methylated a-SiO2 slab modeling SiOCH, bearing 2.8 Si-CH3 groups and 1.4 OH groups per nm², (2,4-dimethylpentadienyl)(ethylcyclopentadienyl)ruthenium adsorbed, 1.45 nm² slab cell, gas phase at 10 Pa | transition-state theory on ωB97M-V//r2SCAN+rVV10 (remark: not checked against measurements; one patch of a glass that a learned potential made; the slab may have a lower form) | log10 of the fractional coverage of physisorbed or chemisorbed intact molecules in equilibrium with the gas at 250 °C, not counting reactions -4.8
InGaZnO4 with an amorphous structure, H atom (neighbours Zn at 1.65 Å (which has 3 O), Zn at 1.82 Å (3 O); nearest O at 2.68 and 2.74 Å) at an O vacancy holding one H (charge 0; as H on metal; the missing O was bonded to 1 In and 3 Zn; nearest metals Zn at 1.7 Å, Zn at 1.9 Å, Zn at 2.6 Å, In at 2.7 Å and Ga at 3.2 Å) | LAK on r2SCAN geometries (remark: not checked against measurements; a learned potential made the glass; this form is never the stable one in HSE06) | isotropic hyperfine constant A_iso of ¹H 3.4 MHz | principal hyperfine parameter Aii of ¹H (smallest in magnitude) 2.3 MHz | principal hyperfine parameter Aii of ¹H (second largest in magnitude) 2.6 MHz | ¹H hyperfine interaction along the principal axis of strongest coupling 5.3 MHz